| Crystal | Space group | Case | measured | Functional | Remark | Result |
|---|---|---|---|---|---|---|
| zinc aluminate spinel | Fd-3m, No. 227 | +1.2% (111) biaxial strain | - | GLLB-SC | - | hole mass (harmonic mean over directions) 1.090 m_e |
| Ti2Pd2GaSb | Ama2 | - | - | DFT-PBEsol | - | hole mass (harmonic mean over directions) 1.021 m_e |
| Pb2STe | R3m | +1% biaxial strain in the (0001) plane | - | DFT (r2SCAN) | doubtful | hole mass (harmonic mean over directions) 0.149 m_e |
| Cd2TeSO8 | P-4m2 | on the lattice of Mg2TeSO8 | - | DFT (r2SCAN) | doubtful | hole mass (harmonic mean over directions) 3.158 m_e |
| ordered Mg0.5Hg0.5Te | Pmn21, No. 31 | uniaxial strain ∥ [010]: +1.5% | - | rSCAN | - | hole mass (harmonic mean over directions) 0.233 m_e; energy relative to the unstrained cell 0.896 meV/atom; uniaxial stress, positive in tension 0.553 GPa |
| 2H-tungsten telluride | - | - | - | DFT (LDA) | doubtful | hole mass (harmonic mean over directions) 0.440 m_e |
| SnC2N2Te2 | P-1, No. 2 | - | - | LAK | - | hole mass (harmonic mean over directions) 0.485 m_e |
| MgSnC2N4 | R-3m, No. 166 | - | - | DFT-PBEsol | doubtful | hole mass (harmonic mean over directions) 3.642 m_e |
| AgZn2AlTe4 | I-42m, No. 121 | - | - | vdW-DF-cx | - | hole mass (harmonic mean over directions) 0.216 m_e |
| Mg2LiAlTe4 | I-42m, No. 121 | - | - | rSCAN | - | hole mass (harmonic mean over directions) 0.565 m_e |
| C18H4F4N4S4 | P-1, No. 2 | - | - | r2SCAN+D3(BJ) | - | hole mass (harmonic mean over directions) 2.936 m_e |
| C7H4Br2O | P21/m, No. 11 | - | - | rVV10 | - | hole mass (harmonic mean over directions) 1.229 m_e |
| Cs3NbO2S2 | Imm2, No. 44 | - | - | DFT-PBEsol | doubtful | hole mass (harmonic mean over directions) 2.796 m_e |
| C10H8N2S2 | P21/c, No. 14 | at 1.5 GPa | - | r2SCAN+rVV10 | doubtful | hole mass (harmonic mean over directions) 1.100 m_e |
| Pb2Cd4Se3Te3 | Cm, No. 8 | - | - | DFT (r2SCAN) | - | hole mass (harmonic mean over directions) 0.708 m_e |
| La2Sb2O4I3Br | I4mm, No. 107 | - | - | r2SCAN+D3(BJ) | - | hole mass (harmonic mean over directions) 1.209 m_e |
| Pb5GeO8 | P-1, No. 2 | -2% (001) biaxial strain | - | LAK | doubtful | hole mass (harmonic mean over directions) 1.414 m_e |
| chalcopyrite copper aluminum telluride | - | uniaxial strain ∥ [100]: +1.6% | - | DFT-PBEsol | - | hole mass (harmonic mean over directions) 0.238 m_e; energy relative to the unstrained cell 0.958 meV/atom; uniaxial stress, positive in tension 0.743 GPa |
| hexagonal mercury oxide | - | +0.75% (10-10) biaxial strain | - | r2SCAN+D4 | doubtful | hole mass (harmonic mean over directions) 1.873 m_e |
| O3-sodium cobalt oxide | R-3m, No. 166 | uniaxial strain ∥ [1-100]: -0.5% | - | WC | doubtful | hole mass (harmonic mean over directions) 4.359 m_e |
| zinc metasilicate | R32, No. 155 | -1.5% biaxial strain parallel to (0001), zero out-of-plane strain | - | DFT-PBEsol | doubtful | hole mass (harmonic mean over directions) 1.256 m_e |
| CaTiN2O8 | C2/m, No. 12 | - | - | DFT (r2SCAN) | doubtful | hole mass (harmonic mean over directions) 2.038 m_e |
| SrZrTi2O7 | C2 | - | - | DFT-PBEsol | doubtful | hole mass (harmonic mean over directions) 3.031 m_e |
| Rb3K2LiSb2 | R-3m, No. 166 | - | - | DFT (r2SCAN) | doubtful | hole mass (harmonic mean over directions) 1.408 m_e |
| Ba2TiSnO6 | P4/mmm, No. 123 | [001]–[110] shear strain: +1.8% | - | DFT (r2SCAN) | doubtful | hole mass (harmonic mean over directions) 1.165 m_e |
| strontium lanthanum gallate | I4mm, No. 107 | lattice fixed to that of SrLaAlO4 | - | DFT (r2SCAN) | - | hole mass (harmonic mean over directions) 0.839 m_e |
| Rb2K2CdBi2 | R-3m, No. 166 | -1% (10-10) biaxial strain | - | DFT (r2SCAN) | doubtful | hole mass (harmonic mean over directions) 1.243 m_e |
| ordered SnS1.5Se0.5 | - | nanosheet | - | DFT (r2SCAN) | - | hole mass (harmonic mean over directions) 0.364 m_e |
| ordered W0.75Mo0.25O3 | Pmmm, No. 47 | -0.8% (010) biaxial strain | - | DFT (r2SCAN) | doubtful | hole mass (harmonic mean over directions) 1.659 m_e |
| IGZO | R3m, No. 160 | [11-20]–[1-100] shear strain: +1.5% | - | DFT (r2SCAN) | doubtful | hole mass (harmonic mean over directions) 1.250 m_e |
| MgCd5ZnTe7 | R3m, No. 160 | uniaxial strain ∥ [11-20]: +1% | - | DFT (r2SCAN) | - | hole mass (harmonic mean over directions) 0.285 m_e; energy relative to the unstrained cell 0.385 meV/atom; uniaxial stress, positive in tension 0.407 GPa |
| titania(B) | C2/m, No. 12 | [001]–[010] shear strain: +6.75% | unstrained TiO2 (anatase, I41/amd): hole mass = 0.8 m_e | DFT (LDA) | doubtful | hole mass (harmonic mean over directions) 3.622 m_e |